{"compound": "orthorhombic W2CoCu", "space_group": "Pmm2, No. 25", "method": "HSE06", "computed energy band gap [eV]": 0.00}